Calculated properties

Task: estimate the GW (G₀W₀@r2SCAN) result for N_O (next to 3 Li and 3 Nb) in cation-ordered rock-salt lithium orthoniobate (1 out of 16).
Answer: computed largest energy gap near the Fermi level 2.870 eV and computed E_gap (HOMO-LUMO) 2.274 eV

Task: estimate the DFT (r2SCAN) result for InAl2GaP3As in Pm.
Answer: average volume per atom 22.2 A^3/atom

Q: What does DFT (PBEsol) give for the (100) surface of PtPd3Ni4 in I4/mmm (9.4 Å film)?
A: The density of states N(E) averaged over approximately E_F ± 0.2 eV is 1.636 states/eV per atom, the spin polarisation of the electronic states near the Fermi level is -65.13 % and the largest atomic spin magnetic moment is 0.859 μ_B.

Task: estimate the DFT (r2SCAN) result for CoPt2Ni(110) surface in Pmm2 (6.5 Å slab) (remark: doubtful).
Answer: spin polarisation of the electronic states near the Fermi level -73.34 %